Calculated properties

the gas-phase oxygen transfer OsO4 + CO → OsO3 + CO2 was studied in ωB97X-D3(BJ), where its Hirshfeld charge q(Os) in the first product equals 0.70 e, its distance between the newly bonded C and O atoms in the second product equals 1.16 Å, its Mayer bond order between the newly bonded C and O atoms in the second product equals 2.11 and its Hirshfeld charge on C in the second product equals 0.35 e.